## CaPd2As2 [I4/mmm], (100) surface, 6.4 Å film
DFT (LDA) results
remark: doubtful
N(E) within ~0.2 eV of EF: 0.411 states/eV per atom

## monoclinic ordered AgInSe₀.₅S₁.₅ [C2, no. 5]
DFT (PBE) results
remark: doubtful: the gap is so narrow that the bands may be inverted
CBM effective mass: 0.06 mₑ

## AgCuNiSn [F-43m], (110) surface, 8.9 Å film
DFT (PBE) results
work function: 4.35 eV

## rhombohedral ordered TiPtGe₀.₅Si₀.₅ [R3m, no. 160], Ge_Ti[0] (site 1 of 2), relative to the pure elements, supercell of 24 atoms
DFT (LDA) results
remark: doubtful: it includes the strain energy of another functional's geometry
ΔEf: 2.37 eV

## monoclinic AlSc₅N₆ [C2/m, no. 12], Ti_Sc (site 1 of 3), substituted fraction x = 1/10
AM05 results
remark: doubtful: it includes the strain energy of another functional's geometry
ΔE_sub: 0.03 eV

## ScZnInO4 [R3m], (11-20) surface, 6.9 Å film
DFT (PBEsol) results
ionization energy: 5.42 eV

## tetragonal WTeMo₂O₁₂ [I4mm, no. 107]
DFT (PBE) results
remark: doubtful
average ε∞: 6.675
directionally averaged long-wavelength refractive index: 2.584

## cubic ScNaRbCsF₆ [F4̄3m, no. 216]
hybrid DFT (HSE06) results
computed band gap: 9.49 eV

## MgCdCu4 [I-4m2]
MACE-MPA-0 (machine-learned potential) results
cell volume per atom: 14.7 Å³ per atom

## trigonal Zr₃CN₂ [P3̄m1, no. 164], (101̄0)-oriented surface, t_film = 5.6 Å
DFT (PBEsol) results
work function: 3.57 eV

## monoclinic MnTi₂Ca₂O₈ [C2/m, no. 12], (110)-oriented surface, t_film = 5.2 Å
optB88-vdW results
magnetic moment: 0.23 Bohr magnetons per atom

## L12 FeNi3 [Pm-3m]
MEAM (force field) results
shear modulus (VRH average): 94.71 GPa
aggregate Young's modulus Y (VRH): 242.6 GPa
Poisson's ratio (Hill): 0.281
longitudinal acoustic velocity (polycrystalline average): 6.017 km s⁻¹
isotropic aggregate VS: 3.322 km s⁻¹
Debye temperature from elastic constants: 492.3 K
experimental value: FeNi3 (phase not stated): Debye temperature = 400 K (calorimetric, approximate value, specific heat)

## tetragonal FeLiP [P4/nmm, no. 129], Se_P, substituted fraction x = 1/8
DFT (PBEsol) results
ΔE_sub: 0.44 eV

## trigonal Sn₂AgAu [P3̄m1, no. 164], (101̄0)-oriented surface, t_film = 7.4 Å
DFT (PBE) results
work function: 4.16 eV

## CuAu-ordered In₀.₅Al₀.₅As [P4̄m2, no. 115]
DFT (r2SCAN) results
computed maximum gap around the Fermi energy: 0.997 eV
computed energy of the lowest unoccupied state relative to the highest occupied state: 0.997 eV

## MgZn3O4 [P3m1], (11-20) surface, 4.9 Å film
DFT (PBEsol) results
ionization energy: 5.84 eV

## gamma-tin difluoride [P4₁2₁2, no. 92], (001)-oriented surface, t_film = 10.2 Å
hybrid DFT (HSE06) results
computed band gap: 3.93 eV

## monoclinic ordered Zr₀.₅Ti₀.₅Si₂ [C2/m, no. 12], (110)-oriented surface, t_film = 7.0 Å
DFT (PBE) results
work function: 3.32 eV

## rhombohedral ordered In₀.₅Ga₀.₅P₀.₅As₀.₅ [R3m, no. 160], (112̄0)-oriented surface, t_film = 10.4 Å
DFT (PBE) results
E_surf: 0.57 J m⁻²

## tetragonal CaSrPBr [P4/mmm, no. 123], (110)-oriented surface, t_film = 6.1 Å
revPBE+D3 results
ionization energy: 3.41 eV

## Janus PtSSe [P3m1, no. 156]
PBE+D3(BJ) results
cell volume per atom: 18.4 Å³ per atom

## orthorhombic TaPb₂YO₆ [Amm2, no. 38], (010)-oriented surface, t_film = 12.4 Å
DFT (PBE) results
average nearest-neighbor distance: 2.065 Å
slab thickness between the outermost nuclei: 11.50 Å
shortest interatomic distance: 1.794 Å

## A-type lutetium sesquioxide [P3̄m1, no. 164], (0001)-oriented surface, t_film = 5.7 Å
HSE06@PBE results
E_vac − E_CBM: 2.62 eV
experimental value: Lu2O3 (Ia-3): electron affinity = 2 eV

## wurtzite zinc monosulfide, (112̄0)-oriented surface, t_film = 7.7 Å
WC results
remark: doubtful: it includes the strain energy of another functional's geometry
E_surf: 0.53 J m⁻²